Computed values

We ran DFT (r2SCAN) on Ga3Pt4ScY2 (#115) and found that its mean Bader basin volume (Y) is 15.7 Å³, its mean Bader basin volume (Sc) is 10.7 Å³, its mean Bader basin volume (Pt) is 25.3 Å³ and its mean Bader basin volume (Ga) is 15.1 Å³. When Ag6Mg (#166) is calculated with DFT (r2SCAN), the electrons per atom (filled shells, Ag 4d) is 9.9 and the band centre from the Fermi level (filled shells, Ag 4d) is -4.89 eV. We ran r2SCAN+U+rVV10 on F4FeH12N3O6P2 (#11) and found that its mean Bader basin volume (N) is 14.4 Å³, its mean Bader basin volume (H) is 2.5 Å³, its mean Bader basin volume (Fe) is 7.3 Å³, its mean Bader basin volume (P) is 2.9 Å³, its mean Bader basin volume (O) is 16.0 Å³ and its mean Bader basin volume (F) is 15.1 Å³. We ran DFT (r2SCAN) on BNiPt3 (#12) and found that its energy of formation is -0.1 eV per atom. We ran DFT (r2SCAN) on NiP4Tc3 (#6) and found that its permittivity at 633 nm (ε1) is 10 and its permittivity at 633 nm (ε2) is 20. When Zn5Al4 (I4/mmm) is calculated with DFT (r2SCAN), the mean Bader basin volume (Zn) is 16.1 Å³ and the mean Bader basin volume (Al) is 14.2 Å³. We ran r2SCAN+rVV10 shifted to the HSE06 gap on ordered Cs1.5K0.5AgH3 (#164) and found that its onset of direct absorption at 1 per μm is 3.44 eV, its calculated onset above band gap is 0.35 eV, its onset of direct absorption at 10 per μm is 3.74 eV, its direct absorption at 589 nm is 0.00 per μm and its efficiency of an ideal solar cell 0.5 μm thick by direct absorption is 1.3 %. When Mn2GeTe2F2 (P-4m2) is calculated with DFT (r2SCAN), the quadrupole coupling size (Ge) is 10.6 MHz, the highest NQR line (Ge) is 1.76 MHz, the field gradient Vzz (Te) is -21.9 ×10²¹ V/m² and the field gradient's asymmetry (Te) is 0.76. When Co3Hf2Sn2 (#160) is calculated with DFT (r2SCAN) (remark: metallic, and in good metals electrons carry most of the heat), the bulk over shear modulus is 1.84, the longitudinal sound speed is 4.79 km/s, the transverse sound speed is 2.69 km/s, the mean sound speed is 2.99 km/s, the Debye temperature is 350 K and the minimum lattice thermal conductivity is 0.87 W/(m K). When Nb2O7Sr2 (#36) is calculated with DFT (r2SCAN), the bulk over shear modulus is 1.78, the longitudinal sound speed is 6.10 km/s, the transverse sound speed is 3.46 km/s, the mean sound speed is 3.85 km/s, the Debye temperature is 476 K and the minimum lattice thermal conductivity is 1.3 W/(m K). When BaCuGaZn (#160) is calculated with DFT (r2SCAN), the absorption of a small sphere in water (400 to 700 nm) is 25 μm²/μm³ and the absorption of a small sphere in water (700 to 1350 nm) is 6.9 μm²/μm³. We ran DFT (r2SCAN) on Ag7S5 (#12) and found that its nearest neighbours (Ag–S) is 2.49 Å. When Ni9VY2 (#123) is calculated with DFT (r2SCAN), the reflectance (450 nm) is 61 %, the reflectance (550 nm) is 62 %, the reflectance (633 nm) is 59 % and the reflectance (650 nm) is 58 %. When Y2Pt9Bi (P4/mmm) is calculated with DFT (r2SCAN), the mean Bader charge (Y) is 1.81 e, the mean Bader charge (Pt) is -0.52 e and the mean Bader charge (Bi) is 1.06 e. When In2MgPt8 (#71) is calculated with DFT (r2SCAN), the absorption of a small sphere in water (400 to 700 nm) is 16 μm²/μm³ and the absorption of a small sphere in water (700 to 1350 nm) is 4.0 μm²/μm³. We ran DFT (r2SCAN) on BaAg2O2 (I41/amd) and found that its mean Bader charge (Ag) is 0.42 e, its mean Bader charge (Ba) is 1.54 e and its mean Bader charge (O) is -1.19 e.